Simulation summary

compound, space group, theory, remark, result
CsLaSeTe, R3m, r2SCAN meta-GGA, -, hole effective mass (harmonic mean over directions) 0.632 m_e
CsSnGaCl6, P312, MS-B86bl, doubtful, hole effective mass (harmonic mean over directions) 7.847 m_e
cesium azide, P4/mmm, DFT-LDA, -, hole effective mass (harmonic mean over directions) 1.704 m_e
Sn2GeSi5, P-42m, TPSS, doubtful: the gap is so narrow that the bands may be inverted, hole effective mass (harmonic mean over directions) 0.145 m_e
ZnPSeS2, C2/m, LMBJ, -, hole effective mass (harmonic mean over directions) 0.797 m_e
BiSeO, I4/mmm, optB88-vdW, -, hole effective mass (harmonic mean over directions) 0.641 m_e
BeCdHgS3, P3m1, rMGGAC, -, hole effective mass (harmonic mean over directions) 0.543 m_e
AgHg2AlS4, I-42m, r2SCAN meta-GGA, doubtful: two programs disagree under PBEsol, hole effective mass (harmonic mean over directions) 1.119 m_e
YGaN2, R3m, r2SCAN meta-GGA, doubtful, hole effective mass (harmonic mean over directions) 1.821 m_e
Ba2CdF6, Immm, WC, doubtful, hole effective mass (harmonic mean over directions) 4.427 m_e
Rb4CsH5, R-3m, DFT (PBEsol), doubtful, hole effective mass (harmonic mean over directions) 0.765 m_e
NaBaAgSnSe4, I-4, r2SCAN meta-GGA, -, hole effective mass (harmonic mean over directions) 0.884 m_e
HgMg3Te2Se2, Amm2, r2SCAN meta-GGA, -, hole effective mass (harmonic mean over directions) 0.329 m_e; highest Γ-point phonon frequency of the simulation cell 294.0 cm⁻¹; formation energy referenced to the Amm2 phases of HgMg3Te4 and HgMg3Se4 16.39 meV per atom
GdMoN3, Cmcm, r2SCAN meta-GGA, doubtful, hole effective mass (harmonic mean over directions) 0.778 m_e
B2NP, R3m, GFN1-xTB (tight binding), -, hole effective mass (harmonic mean over directions) 0.321 m_e; polycrystalline shear modulus in the Voigt-Reuss-Hill approximation 170.8 GPa; E_VRH 404.6 GPa; elastic stiffness coefficient c11 412.3 GPa; elastic stiffness coefficient c12 83.89 GPa
PbAs2S4, R-3m, DFT-LDA, -, hole effective mass (harmonic mean over directions) 0.657 m_e